According to rev-vdW-DF2, N2H4 adsorbate on the unpassivated Ta-terminated θ-TaN(0001) surface (coverage 1.12 per nm², reacted: split into 2 × NH2 (on Ta), 1 N-N bond opened) (remark: the same calculation in r2SCAN+rVV10 missed its lab check; the surface is metastable, as it has a lower form; other products may be lower) has a reactive adsorption energy from the gas (negative if exothermic) of -5.56 eV. At the ωB97M-V//r2SCAN+rVV10 level, atomic N adsorbed on diamond(100)-(2×1), with one H on each dimer atom (coverage 0.99 per nm², reacted: NH (with H from the surface, on C)) (remark: not checked against measurements; other products may be lower) shows a reactive adsorption energy from the gas (negative if exothermic) of -2.91 eV.